{"compound": "Nb2O3", "space_group": "C2/c", "method": "r2SCAN", "cell volume per atom [Å^3/atom]": 11.3}